Calculated properties

GGA-PBEsol predicts that indium monoantimonide (R3̄m) (keeping the AlSb lattice) (remark: doubtful: the k-mesh, or the interpolation on it, may be too coarse) has a mean nearest-neighbour distance of 3.103 angstrom and a mean distance between the indium site and the 12 closest atoms of 3.163 angstrom.
PET-OMat-S (machine-learned potential) predicts that Fe3GaN (Pm-3m) has a polycrystalline longitudinal elastic wave velocity vl of 6.039 km s⁻¹, an aggregate shear-wave velocity VS of 3.769 km s⁻¹ and a Debye temperature from elastic wave velocities of 568.8 K.
DFT-LDA gives GeSi₃ (Pmc2₁) a calculated minimum direct band gap of 0.363 eV.
PBE0@PBE predicts that MgCdHf₂O₆ (R3) (sheared by +1.12% between the [0001] and [112̄0] axes) has a calculated bandgap energy of 6.02 eV.
r2SCAN meta-GGA predicts that SnAs₂S₄ (Pnma) has an electron effective mass of 0.28 m₀.
PET-MAD-S 1.6 (machine-learned potential) gives TaW₂Mo (Pmmm) a softest optical mode frequency at q = 0 (negative if unstable) of 121.0 cm^-1.
DFT-LDA gives Li6CdCl8 (Fm-3m) (remark: doubtful: it includes the strain energy of another functional's geometry) an E_form of -1.84 eV/atom.
GFN1-xTB (tight binding) predicts that CoNi₃Si₈ (Pmmm) (under biaxial strain of +1.5% in the (001) plane) has a cell volume per atom of 14.8 Å^3/atom.